tetragonal Pd7Sb2Sn [I4/mmm], V_Pd⁰ (10-fold site), 30-atom supercell, referenced to the pure elements by PET-MAD-S 1.6 (machine-learned potential) → defect formation energy 1.11 eV
triclinic Cd2Hg2STe3 [P1], V_Te⁰ (site 3 of 3), 32-atom supercell, referenced to the pure elements by GGA-PBEsol → defect formation energy 1.56 eV
Ni2H [P-3m1], neutral C interstitial, 27-atom cell, Ni-rich by r²SCAN → defect formation energy 0.27 eV
monoclinic OsRuSe4 [P2/m], V_Ru⁰, 24-atom supercell, referenced to the pure elements by GGA-PBEsol → defect formation energy 2.10 eV